With r²SCAN on r²SCAN+rVV10 geometries, we obtain for intact adsorbed TiBr4 on Si<sub>3</sub>N<sub>4</sub>(0001) (β phase, NH<sub>2</sub>: 6.0 nm⁻², NH: 6.0 nm⁻²) (at a coverage of 0.67/nm²) a vacuum-level shift upon adsorption (vs. the adsorbate-free surface) of 1.33 eV. With r²SCAN on r²SCAN+rVV10 geometries, we obtain for intact adsorbed SiH3(NEt2) on amorphous Al<sub>2</sub>O<sub>3</sub> surface at a coverage of 7.2 OH per nm² (at a coverage of 0.90/nm²) (remark: one small patch, and a learned potential made the glass; the surface is metastable, as it has a lower form) a vacuum-level shift upon adsorption (vs. the adsorbate-free surface) of -0.63 eV. Calculations on intact adsorbed MoF6 on bare amorphous InGaZnO4 (coverage 0.86 per nm²) with r²SCAN on r²SCAN+rVV10 geometries (remark: one small patch, and a learned potential made the glass; partly dissociated, with a bond stretched by over 18%; a bond of the surface opens) yield a vacuum-level shift upon adsorption (vs. the adsorbate-free surface) of 0.38 eV. With r²SCAN on r²SCAN+rVV10 geometries, we obtain for the adsorbed product of the step O-H* + HfCl4 → O-HfCl3* + HCl on fully OH-functionalized Si(111), one OH per top-layer atom (at a coverage of 0.87/nm²) (remark: an idealized termination; the product may have lower forms) a vacuum-level shift upon adsorption (vs. the adsorbate-free surface) of 1.41 eV. Calculations on the adsorbed product of the step O-H* + Hf(OEt)4 → O-Hf(OEt)3* + EtOH on hydroxylated α-cristobalite SiO<sub>2</sub>(101) (single silanols, 4.9 OH/nm²) (at a coverage of 0.61/nm²) with r²SCAN on r²SCAN+rVV10 geometries (remark: the product may have lower forms) yield a vacuum-level shift upon adsorption (vs. the adsorbate-free surface) of -0.28 eV. Calculations on the adsorbed product of the step O-H* + WF6 → O-WF5* + HF on hydroxylated wurtzite ZnO(0001), with 5.6 bridging OH per nm² (coverage 0.92 per nm²) with r²SCAN on r²SCAN+rVV10 geometries (remark: the slab has an unscreened polarization field; the product may have lower forms) yield a vacuum-level shift upon adsorption (vs. the adsorbate-free surface) of 2.75 eV. With r²SCAN on r²SCAN+rVV10 geometries, we obtain for intact adsorbed SiMe3(NHSiMe3) on monoclinic HfO<sub>2</sub>(-111) hydroxylated to 2.3 bridged and 2.3 terminal OH groups/nm² (at a coverage of 0.76/nm²) a vacuum-level shift upon adsorption (vs. the adsorbate-free surface) of -0.63 eV. Calculations on the adsorbed product of the step O-H* + SiMe3(NMe2) → O-SiMe3* + HNMe2 on GaN(0001), with OH on three in four of the top Ga atoms and H2O on the rest (coverage 0.95 per nm²) with r²SCAN on r²SCAN+rVV10 geometries (remark: the slab has an unscreened polarization field; the surface is metastable, as it has a lower form; the product may have lower forms) yield a vacuum-level shift upon adsorption (vs. the adsorbate-free surface) of -0.08 eV. With r²SCAN on r²SCAN+rVV10 geometries, we obtain for reacted EtSH (split into C2H5S (on In) and H (on O)) on bixbyite (Ia-3) In<sub>2</sub>O<sub>3</sub> with a hydroxylated (111) face carrying bridging OH at an areal density of 3.4 nm⁻² (at a coverage of 0.56/nm²) (remark: other products may be lower) a vacuum-level shift upon adsorption (vs. the adsorbate-free surface) of 0.24 eV. Calculations on intact adsorbed AlMe2Cl on OH-terminated MgO(111) with a bridging OH density of 13.1 nm⁻² (at a coverage of 1.09/nm²) with r²SCAN on r²SCAN+rVV10 geometries yield a vacuum-level shift upon adsorption (vs. the adsorbate-free surface) of 2.21 eV.